Simulation summary

With SCAN0, we obtain for SbScO$_3$ (R3m, #160) a calculated E$_g$ of 5.6 eV. Calculations on CaO4Br2 (Ccce) with PBEsol+D3(BJ) (remark: doubtful: it relaxed to a cell whose proportions differ from the given one's by over 8%) yield a calculated E$_g$ of 1.2 eV. Calculations on AgSnBi (F$\bar{4}$3m, #216) with LDA yield a calculated E$_g$ of 0.0 eV. With GLLB-SC, we obtain for HfSnO$_4$ (Cmmm, #65) ((001) biaxial strain, ε$_∥$ = -4.5%, ε$_⊥$ = 0) a calculated E$_g$ of 5.8 eV. With r²SCAN, we obtain for MAX-phase Ta$_2$GaC (-1.2% axial strain in the [1$\bar{1}$00] direction) a calculated E$_g$ of 0.0 eV. Calculations on GaAl$_3$P$_3$As (Pmm2, #25) with HSEsol yield a calculated E$_g$ of 2.0 eV. With HSE, we obtain for Hf2CrIn (P4/mmm) a calculated E$_g$ of 0.0 eV. With r²SCAN0, we obtain for Al$_3$P$_2$Sb (P$\bar{4}$m2, #115) a calculated E$_g$ of 2.1 eV. With vdW-DF2, we obtain for monoclinic HfO$_2$ (P2$_1$/c, #14) (at a pressure of 2 GPa) a calculated E$_g$ of 4.0 eV. Experimentally, HfO2 (monoclinic, P21/c) at ambient pressure has a band gap of 5.7 eV. With HSE, we obtain for Pt6Zn2N (Fm-3m) (on the lattice of Ni6Zn2N) a calculated E$_g$ of 0.0 eV. With HSE, we obtain for ScGaAl$_2$N$_4$ (Cmmm, #65) (at a pressure of 4 GPa) a calculated E$_g$ of 3.5 eV. Calculations on Au3In2GaO6 (C2/m) with LDA yield a calculated E$_g$ of 0.0 eV.